| formula | space group | system | theory | remark | result |
|---|---|---|---|---|---|
| zinc-blende gallium antimonide | - | complex formed by tellurium replacing antimony and tellurium replacing antimony | HSE06 hybrid DFT | - | net spin moment (charge +2) 0 μB |
| Cd2SnGeP4 | I-4 | Ge vacancy | HSE06 hybrid DFT | further charges may be stable | transition level above valence band (+2/0) 0.32 eV; transition level below conduction band (+2/0) 1.08 eV |
| Dy1 Ni1 Sb2 | P4/nmm | (001) facet, Dy termination above Sb | r2SCAN meta-GGA | - | work function 2.8 eV |
| Ge2 La6 S14 Ti1 | P3 | (10-10) facet, S termination above S and La, from the bulk band edges | HSE06 hybrid DFT | - | ionization energy 4.8 eV |
| Mo1 O7 Te1 Zn2 | P2₁ | tellurium-on-zinc antisite defect, Wyckoff site 2a, (x, y, z) = (0.02, 0, 0.26), atomic chemical potentials minimizing the defect formation energy | r2SCAN with HSE06 band edges | further charges may be stable | formation energy with Fermi level at valence band top (charge -2) 9.56 eV |
| Mg3 Se2 Te1 | Cc | selenium interstitial, in the growth regime where the defect forms most readily | r2SCAN+rVV10 with HSE06 band edges | - | formation energy with Fermi level at valence band top (charge +2) 1.07 eV; formation energy with Fermi level at valence band top (charge +1) 1.63 eV; formation energy with Fermi level at valence band top (charge 0) 2.32 eV; formation energy with Fermi level at valence band top (charge -1) 5.04 eV; formation energy with Fermi level at valence band top (charge -2) 7.52 eV |
| Na2 O2 Pd1 | Immm | sulfur replacing oxygen, in the growth regime where the defect forms most readily | r2SCAN with HSE06 band edges | - | formation energy with Fermi level at valence band top (charge 0) 3.05 eV; formation energy with Fermi level at valence band top (charge -1) 6.31 eV; formation energy with Fermi level at valence band top (charge -2) 10.02 eV |
| Ir3 Si5 | P2₁/c | (011) facet, Si termination above a half layer of Si, a half layer of Ir₄Si₂, Ir, a half layer of Si, Si, Si and IrSi | r2SCAN meta-GGA | - | surface energy 1.9 J/m² |
| Ag4 Sc1 | I4/m | (121) facet, Ag4 Sc1 termination above Ag4 Sc1 | r2SCAN meta-GGA | - | work function 4.2 eV |
| monoclinic gallia | - | complex formed by sulfur replacing oxygen and a hydrogen interstitial | HSE06 hybrid DFT | S_O–H_i(+5) may not be converged; the host may rearrange around S_O–H_i(+5) | net spin moment (charge +5) 0 μB |
| Ce3 Cl1 Ga4 | I4/mcm | (110) facet, Ce termination above 2 Ga | r2SCAN meta-GGA | - | work function 2.8 eV |
| Sc2VO4(AsO4) | I-4m2 | (101) surface, ending in Sc over 2 O, O and OAs, from the bulk band edges | HSE06 hybrid DFT | - | electron affinity 3.0 eV |